DFT results

At the mBEEF level, AuCuBa2O4 (space group P4/mmm, tetragonal) shows a formation energy of -1.80 eV per atom.
According to rev-vdW-DF2, RhIrBaO6 (space group P312, trigonal) (remark: doubtful: it includes the strain energy of another functional's geometry) has a formation energy of -1.42 eV per atom.